Calculated properties

At the DFT-PBEsol level, the band of the O-H stretch of weakly hydrogen-bonded OH bonded to Hf and Si (one mode per cell) at the reacting site after the step Ga-O-H* + HfCl4 → Ga-O-HfCl3* + HCl (earlier: GaMe3 binds at O-H and loses Me as CH4, then H2O replaces the grafted group's Me with OH, releasing CH4 (twice)) on α-cristobalite SiO2(101) with 4.9 single silanols per nm² (1.6 nm² cell) (remark: not checked against measurements; another conformer than in r2SCAN+rVV10; the product may have lower forms) shows an infrared intensity (per cell, field normal to the surface) of 28 km/mol.